First-principles data

At the RPBE level, an ideal fcc Ir crystal (0 K tensile loading normal to (112), laterally clamped and unsheared, slip excluded by the minimal cell, tension-positive convention) shows a normal stress under 18% tensile strain of 44.4 GPa, a normal stress under 18.75% tensile strain of 44.3 GPa, a normal stress under 19.5% tensile strain of 44.1 GPa, a normal stress under 21% tensile strain of 43.6 GPa, a normal stress under 24% tensile strain of 42.1 GPa and a normal stress under 27% tensile strain of 40.3 GPa. According to DFT-PBEsol, the band of the O-H stretch of OH bonded to Hf and Si (one mode per cell) at the reacting site after the step O-HfCl2(OH)* + H2O → O-HfCl(OH)2* + HCl (earlier: HfCl4 binds at O-H and loses Cl as HCl, then H2O replaces the grafted group's Cl with OH, releasing HCl) on α-cristobalite SiO2(101) with 4.9 single silanols per nm² (1.6 nm² cell) (remark: not checked against measurements; the product may have lower forms) has an IR band intensity per simulation cell (electric field along the surface normal) of 11 km/mol. According to DFT-HSE06, Hf-site Si neighboring O-site C in monoclinic HfO$_2$ (charge -1, spin 1/2, on the O site with 4 Hf at a mean 2.20 Å, about C1 symmetry, nucleus: Hf with 6 O at 2.05 to 2.30 Å and 1 C at 2.51 Å, 2.51 Å from the atom with the most spin) (remark: this charge is never the stable one) has a spin density integrated over the atom's Voronoi cell of 0.019 electrons, a PAW-sphere s spin population of the atom of 0.001 electrons, a local p-channel spin population (PAW-sphere projection) of 0.001 electrons and an atomic d spin population ρ$_d$ (PAW sphere) of 0.010 electrons. According to DFT-r2SCAN, C on O's site next to Sr on Zr's site in monoclinic ZrO2 (P21/c) (charge -2, on the O site with 4 Zr at 2.15 to 2.27 Å) has a QTAIM charge of a single O atom 3.7 Å away from the defect centre of -1.28 e.